DFT results

When Ti$_{5}$Ta in P$\bar{1}$, no. 2 is calculated with EAM (force field), the volume is 18 Å³ per atom.

When Ta$_{2}$NiAl$_{3}$ in P6$_{3}$/mmc, no. 194 (at p = 5 GPa) is calculated with DFT (PBEsol), the volume is 14 Å³ per atom.